First-principles data

1. BaEu₆H₂Si₃B₆O₂₆ (P6mm, hexagonal): r2SCAN average electron effective mass 32.00 mₑ
2. CeMg₄N₄ (C2/m, monoclinic): r2SCAN average electron effective mass 7.60 mₑ
3. Bi3SbS6 (P21/m): r²SCAN+rVV10 average electron effective mass 0.32 mₑ
4. ordered PbZr₀.₆₂₅Ti₀.₃₇₅O₃ (Pm, monoclinic): r2SCAN average electron effective mass 4.00 mₑ
5. Rb2Li4Gd4S9 (C2/m): r2SCAN average electron effective mass 0.95 mₑ
6. BaGeTeO₆ (P3̄1c, trigonal): r2SCAN average electron effective mass 0.51 mₑ
7. SiO₂ (I4/mcm, tetragonal): r2SCAN average electron effective mass 0.63 mₑ; vs observed: SiO2 (amorphous): electron mass 0.5 m_e (film, tunnelling effective mass, thermally grown thin oxide, Fowler-Nordheim tunnelling)
8. Fr2KTmCl6 (Fm-3m): r²SCAN+rVV10 average electron effective mass 0.38 mₑ
9. Rb₂VBrCl₆ (C2, monoclinic): r²SCAN+rVV10 average electron effective mass 16.00 mₑ
10. C₁₆H₁₆BLiO₂₀ (I4̄, tetragonal): r²SCAN+rVV10 average electron effective mass 43.00 mₑ
11. Sr₃TiMo₂O₉ (C2, monoclinic): r²SCAN+U average electron effective mass 3.00 mₑ
12. AgAl₅S₈ (F4̄3m, cubic): r2SCAN average electron effective mass 0.31 mₑ